Calculated properties

DFT-HSE06 predicts that Ni(Si) in diamond cubic Si in Fd3̄m, #227 has a distance from the Ni atom to its nearest neighbour, Si (charge 0) of 2.22 Å, a displacement of the Ni atom from the lattice site (charge 0) of 0.24 Å, a distance from the Ni atom to its nearest neighbour, Si (charge -1) of 2.22 Å and a displacement of the Ni atom from the lattice site (charge -1) of 0.19 Å.